DFT results

Crystal; Space group; Case; Functional; Remark; Work function [eV]
barium gold silicide (BaAu₃Si); R3m; (11-20) surface plane, 13.5 Å film; HSE03; doubtful: the cells may differ in a second way, such as a distortion that only some of them made, so their differences needn't come from the stated change; 3.71
silver selenide (Ag₅Se); P-62m; (10-10) surface plane, 13.1 Å film; HSE; -; 4.97
Hf3RuPd2; -; (110) film, about 9 Å thick, with Cu for the outermost Pd; GGA-PBEsol; -; 4.00
intermetallic La₅Ag₄Sn; P4/mmm; (101) surface plane, 14.6 Å film; r²SCAN; -; 3.25
potassium sodium zinc fluoride (K₂NaZnF₆); -; (110)-oriented film, about 9 Å thick, with Br for the outermost F; PBEsol+D3(BJ); doubtful; 6.42
calcium yttrium arsenide (CaY₂As₂); P4/mbm; (101) surface plane, 10.5 Å film; GGA-PBEsol; -; 3.16
MgHf2C; R-3m; (11-20) surface, 6.5 Å film; GGA-PBEsol; -; 3.34
intermetallic Zr₂Sn; P6₃/mmc; (10-10) surface plane, 8.7 Å film; r²SCAN+D3(BJ)-ATM; -; 3.96
intermetallic Cu₃In₂; P-3m1; (0001) surface plane, 16.1 Å film; HSE; -; 4.07
intermetallic PdCu₄Zn₅; -; (110)-oriented film, about 8 Å thick, with Cd for the outermost Zn; WC; -; 4.22
Ti₂Cr₂CN₃; R-3m; (11-20) surface plane, 7.4 Å film; GGA-PBEsol; doubtful; 4.04
intermetallic U₂Ru₂Sn; P4/mbm; (100) surface plane, 11.2 Å film; PBEsol+SOC; -; 3.41
intermetallic MgGa₃; Pm-3m; (111) surface plane, 7.2 Å film; HSE; -; 4.00
intermetallic Ca₃Ga₄Al₂; C2/m; (010) surface plane, 8.8 Å film; DFT-LDA; -; 3.93
GdCuGa3; I4mm; (100) surface, 8.2 Å film; GGA-PBEsol; -; 4.17
zirconium cobalt silicide (Zr₂CoSi); Pmc2₁; (010) surface plane, 10.6 Å film; GGA-PBEsol; -; 3.83